K2TlScBr6 (space group R3)
functional: r2SCAN+rVV10
formation energy: -1.7 eV per atom

TaAl4 (space group I4/m)
functional: r2SCAN meta-GGA
interband ε2 (0.5 eV): 43
interband ε2 (0.75 eV): 19
interband ε2 (1 eV): 15
interband ε2 (1.25 eV): 18
interband ε2 (1.5 eV): 18
interband ε2 (2 eV): 31

Au2Zn5 (space group C2/c)
functional: r2SCAN meta-GGA
reflectance (450 nm): 67 %
reflectance (550 nm): 72 %
reflectance (633 nm): 78 %
reflectance (650 nm): 79 %

NaAg2SnF8 (space group P2/m)
functional: r2SCAN+rVV10
electron mass (along b): 34 m_e